r²SCAN predicts that cubic InZnPd2 (Fm-3m) has a ⟨V_Bader⟩(Pd) of 17.8 Å3, a ⟨V_Bader⟩(Zn) of 12.3 Å3 and a ⟨V_Bader⟩(In) of 15.2 Å3. r²SCAN predicts that orthorhombic Zn14AgHf (Amm2) has a ⟨V_Bader⟩(Hf) of 14.9 Å3, a ⟨V_Bader⟩(Ag) of 18.2 Å3 and a ⟨V_Bader⟩(Zn) of 15.0 Å3. r²SCAN gives tetragonal Rh3MgSr2As4 (P-4m2) a ⟨V_Bader⟩(Sr) of 18.0 Å3, a ⟨V_Bader⟩(Mg) of 6.2 Å3, a ⟨V_Bader⟩(Rh) of 20.8 Å3 and a ⟨V_Bader⟩(As) of 23.0 Å3. r²SCAN gives orthorhombic Ta3O7F (Cmmm) a ⟨V_Bader⟩(Ta) of 8.8 Å3, a ⟨V_Bader⟩(O) of 13.3 Å3 and a ⟨V_Bader⟩(F) of 12.8 Å3. r²SCAN predicts that monoclinic Co2La8S (C2/m) has a ⟨V_Bader⟩(La) of 32.4 Å3, a ⟨V_Bader⟩(Co) of 27.0 Å3 and a ⟨V_Bader⟩(S) of 26.5 Å3. r2SCAN+rVV10 predicts that orthorhombic SnAu2S3 (Cmc2_1) has a ⟨V_Bader⟩(Au) of 26.6 Å3, a ⟨V_Bader⟩(Sn) of 18.3 Å3 and a ⟨V_Bader⟩(S) of 25.9 Å3. r2SCAN+rVV10 predicts that tetragonal K2TeAt4 (I4/mmm) has a ⟨V_Bader⟩(K) of 23.5 Å3, a ⟨V_Bader⟩(Te) of 43.2 Å3 and a ⟨V_Bader⟩(At) of 56.6 Å3. r²SCAN predicts that Ti2IrGa (F-43m) has a ⟨V_Bader⟩(Ti) of 10.6 Å3, a ⟨V_Bader⟩(Ir) of 24.2 Å3 and a ⟨V_Bader⟩(Ga) of 14.3 Å3. r²SCAN predicts that hexagonal BaC6 (P6_3/mmc) has a ⟨V_Bader⟩(Ba) of 33.5 Å3 and a ⟨V_Bader⟩(C) of 8.7 Å3. r2SCAN+U gives tetragonal Ti2Ba2CsF11 (I-4m2) a ⟨V_Bader⟩(Cs) of 37.5 Å3, a ⟨V_Bader⟩(Ba) of 23.0 Å3, a ⟨V_Bader⟩(Ti) of 8.0 Å3 and a ⟨V_Bader⟩(F) of 15.5 Å3. r2SCAN+rVV10 predicts that orthorhombic CdGdCsSe3 (Cmcm) has a ⟨V_Bader⟩(Cs) of 38.1 Å3, a ⟨V_Bader⟩(Gd) of 17.6 Å3, a ⟨V_Bader⟩(Cd) of 20.1 Å3 and a ⟨V_Bader⟩(Se) of 37.6 Å3. r²SCAN predicts that monoclinic Al2CuY2 (C2/m) has a ⟨V_Bader⟩(Y) of 17.6 Å3, a ⟨V_Bader⟩(Cu) of 25.2 Å3 and a ⟨V_Bader⟩(Al) of 24.0 Å3.